First-principles data

Calculations on the etch step (*N)SiF3 + HF(g) + H2O(g) → *NH + H2O(g) + SiF4(g) (HF breaking the last Si-N back bond, with H2O as the proton's relay; once the site has reacted with 2 HF) on amorphous Si3N4 with 4.3 NH2 and 4.3 NH per nm² (at the Si that starts bonded to F at 1.57, F at 1.58, F at 1.59 and N at 1.68 Å, whose 1.68 Å bond breaks, 1.16 nm² cell) with r2SCAN+rVV10 (remark: its edge-sharing tetrahedra may be unusually reactive; one patch of a glass that a learned potential made; one site of one small amorphous model; the reference surface relaxed to a lower form; the surface is metastable, as it has a lower form) yield a highest occupied energy level of the slab relative to vacuum after the reaction step and removal of any gaseous product of -4.79 eV, an E_LUMO of the reacted slab (E_vac = 0, any gas product removed) of -0.76 eV and a Δμ per cell along the outward normal (final minus initial surface, any gaseous product removed) of 0.20 e Å.
With r2SCAN+rVV10, we obtain for the reaction Te (adatom) + P (top layer) → Te (top layer) + P (adatom) (incorporation of an adatom) on clean GaP(110) surface (1.25 nm² cell) (remark: its k-points omit Γ, so the gap may be too wide) a highest occupied level of the slab (with Te as an adatom, relative to vacuum) of -5.73 eV, a lowest unoccupied level of the slab (with Te as an adatom, relative to vacuum) of -3.96 eV, a highest occupied level of the slab (with Te in the top layer, and the P atom that it displaced as an adatom nearby, relative to vacuum) of -5.59 eV and a lowest unoccupied level of the slab (with Te in the top layer, and the P atom that it displaced as an adatom nearby, relative to vacuum) of -3.97 eV.
Calculations on the reaction O-AlMe(OiPr)* + N2H4 → O-Al(OiPr)(NHNH2)* + CH4 (co-reactant's ligand exchange; following O-H* + AlMe2(OiPr) → O-AlMe(OiPr)* + CH4; the grafted Al is bonded to one O and one OH of the surface) on α-cristobalite SiO2(101) surface with 4.9 single silanol groups/nm² (1.63 nm² cell) with r2SCAN+rVV10 yield a highest occupied level of the slab relative to the vacuum level after the reaction and removal of any gaseous product of -5.31 eV, a post-reaction slab LUMO (vs. vacuum, any volatile product removed) of -1.25 eV and a Δμz per cell (z outward, surface after the step minus surface before, any gaseous product removed) of 0.23 e Å.
Calculations on the etch step (*C)3Si(OH) + H2O(g) + H2O(g) → (*C)2Si(OH)2 + *CH + H2O(g) (H2O breaking the Si-C back bond, with a second H2O as the proton's relay) on 4H-SiC(0001) slab whose top-layer Si atoms are each capped with a single H (0.98 nm² cell) with r2SCAN+rVV10 (remark: on the hexagonally stacked one of this polytype's two terraces) yield a HOMO level of the slab before the etch step (E_vac = 0) of -6.02 eV and a lowest unoccupied orbital energy of the initial slab on the absolute vacuum scale of -3.20 eV.
Calculations on the reaction NH3 → NH2* + H* (dissociative adsorption) on bare monoclinic HfO2(-111) (1.31 nm² cell) with r2SCAN+rVV10 yield an E_HOMO (slab, vs. vacuum, before reaction) of -6.86 eV, a position of the initial slab's lowest empty electronic state relative to E_vac of -2.34 eV and a change in outward dipole moment per cell from the initial surface to the transition state of 0.15 e Å.
Calculations on the etch step *Zn + *OH + HF(g) + NH3(g) → *Zn-F + H2O(g) + NH3(g) (HF turning OH into H2O, with NH3 as the proton's relay) on ZnO(0001) (wurtzite), hydroxylated with 5.6 bridging OH/nm² (1.08 nm² cell) with r2SCAN+rVV10 (remark: the polar slab has an unscreened field) yield a HOMO level of the slab before the etch step (E_vac = 0) of -4.23 eV, a lowest unoccupied orbital energy of the initial slab on the absolute vacuum scale of -2.70 eV, a highest occupied energy level of the slab relative to vacuum after the reaction step and removal of any gaseous product of -5.52 eV and an E_LUMO of the reacted slab (E_vac = 0, any gas product removed) of -3.96 eV.
With r2SCAN+rVV10, we obtain for the reaction B(C2H5)2* → BH(C2H5)* + C2H4(g) (β-hydride elimination; the group's β H atom goes to the B atom that bore the alkyl) at the two atoms of one dimer (Ge-B(C2H5)2 and Ge-H) on otherwise H-covered Si(001)-2×1, with its top layer of Ge (2.36 nm² cell) (remark: its k-points omit Γ, so the gap may be too wide) an E_HOMO (slab, vs. vacuum, before reaction) of -5.10 eV, a position of the initial slab's lowest empty electronic state relative to E_vac of -3.09 eV, a highest occupied level of the slab relative to the vacuum level after the reaction and removal of any gaseous product of -5.18 eV and a post-reaction slab LUMO (vs. vacuum, any volatile product removed) of -3.18 eV.
Calculations on a neutral P atom on Si's site in clean Si(001)-2×1, strained by +1.5% in its plane (2.44 nm² cell) with r2SCAN+rVV10 (remark: its k-points omit Γ, so the gap may be too wide; the reference's carrier lies at the surface, so it depends on that one's depth) yield a highest occupied level of the slab (with P in the third atomic layer (between the dimer rows), relative to vacuum) of -5.01 eV, a lowest unoccupied level of the slab (with P in the third atomic layer (between the dimer rows), relative to vacuum) of -4.89 eV, a highest occupied level of the slab (with P in the third atomic layer (under a dimer row), relative to vacuum) of -5.06 eV and a lowest unoccupied level of the slab (with P in the third atomic layer (under a dimer row), relative to vacuum) of -4.85 eV.
With r2SCAN+rVV10, we obtain for the etch step (*Si)(*SiH)2Si• + COF2(g) → (*Si)(*SiH)2SiF + COF(g) (the dangling bond taking F from COF2) on H-terminated Si(110) (one H per surface Si atom) (1.25 nm² cell) (remark: its k-points omit Γ, so the gap may be too wide) a HOMO level of the slab before the etch step (E_vac = 0) of -5.07 eV, a lowest unoccupied orbital energy of the initial slab on the absolute vacuum scale of -3.86 eV and a highest occupied energy level of the slab relative to vacuum after the reaction step and removal of any gaseous product of -5.45 eV.
With r2SCAN+rVV10, we obtain for the reaction O-H* + (O)2Ta(NtBu)(NEt2)* → (O)3Ta(NtBu)* + HNEt2 (later ligand exchange; following O-H* + Ta(NtBu)(NEt2)3 → O-Ta(NtBu)(NEt2)2* + HNEt2 and then O-H* + O-Ta(NtBu)(NEt2)2* → (O)2Ta(NtBu)(NEt2)* + HNEt2; the grafted Ta is bonded to two O and one OH of the surface) on α-Al2O3(0001) bearing 15.3 bridging OH per nm² (hydroxylated) (1.37 nm² cell) a highest occupied level of the slab relative to the vacuum level after the reaction and removal of any gaseous product of -5.08 eV, a post-reaction slab LUMO (vs. vacuum, any volatile product removed) of -1.10 eV and a Δμz per cell (z outward, surface after the step minus surface before, any gaseous product removed) of -0.33 e Å.
Calculations on the reaction AlCl3(g) → AlCl2* + Cl* (dissociative adsorption; AlCl2 goes to the N atom and Cl to the Al atom) at two top atoms that face each other across a trough (bare Al and bare N) on clean AlN(10-10) surface (1.23 nm² cell) with r2SCAN+rVV10 (remark: its k-points omit Γ, so the gap may be too wide) yield an E_HOMO (slab, vs. vacuum, before reaction) of -5.84 eV and a position of the initial slab's lowest empty electronic state relative to E_vac of -2.42 eV.
Calculations on the reaction O-H* + ZnEt2 → O-ZnEt* + C2H6 (first ligand exchange) on hydroxylated MgO(111), with 13.1 bridging OH per nm² (0.91 nm² cell) with r2SCAN+rVV10 yield a highest occupied level of the slab relative to the vacuum level after the reaction and removal of any gaseous product of -4.78 eV, a post-reaction slab LUMO (vs. vacuum, any volatile product removed) of -1.54 eV and a Δμz per cell (z outward, surface after the step minus surface before, any gaseous product removed) of -0.51 e Å.